Crystal & Symmetry & Functional & Fermi-level density of states [per eV per atom] \\
\hline
La$_{2}$Y$_{3}$Sn$_{4}$ & P2$_{1}$/c & r²SCAN & 0.52 \\